Computed values

crystal	case	functional	electron affinity [eV]	lab value
hexagonal CdTe	(11-20) slab, 11.5 Å thick film	GGA-PBEsol	3.88	CdTe (F-43m): electron affinity 4.28 eV (p-type)
B3 MgO	(110) slab, 6.5 Å thick film	r²SCAN	2.32	MgO (Fm-3m): electron affinity 1 eV